Computed values

C40 VSi2 (space group P6222), (0001) surface, 10.6 Å film by RPBE -> D(E) averaged from about 0.2 eV below to about 0.2 eV above EF 0.556 states/eV per atom, spin polarisation in the vicinity of the Fermi level -8.65 %, maximum site-projected spin moment 1.169 μB
CdHgSSe (space group R3m) by PET-OMAD-S (machine-learned potential) -> atomic volume 26.7 Å³ per atom
CoAl, (110) film, about 8 Å thick, with Pt for the outermost Al by DFT (PBE) -> average distance from each atom to its closest neighbor 2.492 Å, out-of-plane distance between the outermost atoms 7.091 Å, substituent–host nearest-neighbor distance in the film 2.531 Å
Si5C3Ge2 (space group C2), (100) surface, 15.3 Å film by DFT (PBEsol) -> electron affinity χ 4.34 eV